Within HSE06 on r²SCAN geometries, a Ga atom (neighbours O at 1.86, 1.87, 1.88 and 1.98 Å; H at 1.97 Å; nearest metal Ga at 2.91 Å; 1.97 Å from the defect) at an O vacancy holding one H (charge 0; as H on metal; the missing O was bonded to 3 Ga; nearest metals Ga at 1.5 Å, Ga at 1.7 Å, Ga at 2.7 Å, Ga at 2.8 Å and Ga at 3.4 Å) in amorphous Ga2O3 (remark: not checked against measurements; a learned potential made the glass; this method's Ga and In couplings were 30 to 70% too small in two measured radicals; the isotropic part lacks core polarization; this form is never the stable one in HSE06) is found to have an isotropic ⁶⁹Ga hyperfine coupling of 179 MHz, a principal ⁶⁹Ga hyperfine value (smallest in size) of 168 MHz, a principal ⁶⁹Ga hyperfine value (middle in size) of 171 MHz and a principal ⁶⁹Ga hyperfine value (largest in size) of 199 MHz.
A Ga atom (neighbours O at 1.81, 1.90, 1.91, 1.94 and 2.15 Å; nearest metal Ga at 2.94 Å; 3.14 Å from the defect) at an O vacancy holding one H (charge 0; as H on metal; the missing O was bonded to 2 Ga and 1 Zn; nearest metals Ga at 1.6 Å, Zn at 2.1 Å, Ga at 2.8 Å, Ga at 3.1 Å and Ga at 3.2 Å) in amorphous Ga-Zn-O with Ga:Zn = 5:1 was studied in HSE06 on r²SCAN geometries (remark: not checked against measurements; a learned potential made the glass; this method's Ga and In couplings were 30 to 70% too small in two measured radicals; the isotropic part lacks core polarization; this form is never the stable one in HSE06), where its isotropic ⁶⁹Ga hyperfine coupling equals 65.4 MHz, its principal ⁶⁹Ga hyperfine value (smallest in size) equals 64.2 MHz, its principal ⁶⁹Ga hyperfine value (middle in size) equals 64.7 MHz and its principal ⁶⁹Ga hyperfine value (largest in size) equals 67.1 MHz.